At the r2SCAN+rVV10 level, P6/mmm ZrB2(10-11) on C2/m As2Te3(001) (remark: this method failed a lab check: work of separation) shows a work of separation of 1.92 J/m².
According to r2SCAN+rVV10, P63mc CdS(0001)B on P-3m1 CaZn2As2(0001), fit 2 has a shortest distance across of 2.39 Å.
At the r2SCAN+rVV10 with HSE06 band edges level, monolayer BiOBr on Cu(110) (remark: this method failed a lab check: a barrier's change between two contacts, against spectra) shows an electron barrier of -0.584 eV and a hole barrier of 3.69 eV.
At the r2SCAN+rVV10 with HSE06 band edges level, C2/m In2Ge2O7(010) on P42/mnm GeO2(100) shows a valence offset (film less substrate) of 0.433 eV and a conduction offset (film less substrate) of 0.561 eV.